According to RPBE//r2SCAN+rVV10, the reaction SiMe3(NHSiMe3) → C6H18NSi2* + H* (by C-H scission; SiMe3(NHSiMe3) = hexamethyldisilazane) on bare Ru(0001) (1.01 nm² cell) (remark: not checked against measurements) has a reaction energy (from the separated reactants to the adsorbed products, with the surface annealed) of 0.76 eV.
According to r2SCAN+rVV10//rev-vdW-DF2, cyclo[CCCCHCH(O)CH]* + * → cyclo[CCCCCH(O)CH]* + H* over Mo(110) (remark: not checked against measurements) has a reaction energy (each species adsorbed separately) of -0.27 eV.